Simulation summary

DD-r2SCANH run on alpha-OsP4, Mn_Os defect, 1 out of 6 finished: calculated max. energy gap near E_F = 0.844 eV, calculated highest occupied to lowest unoccupied eigenvalue gap = 0.844 eV, cell spin magnetic moment = 1 Bohr magnetons, max. atomic spin moment m_s = 1.156 Bohr magnetons [experiment: undoped OsP4 (r, CdP4 type, P21/c): band gap = 0.4 eV (powder, 300 to 500 K, thermal gap, twice the resistivity activation energy, resistivity vs temperature)]
PET-MAD-S 1.6 (machine-learned potential) run on MgCd3S3Te in Cm, Vac_S⁰ defect (site 4 of 6), relative to the pure elements, supercell of 32 atoms finished: energy of formation = 2.93 eV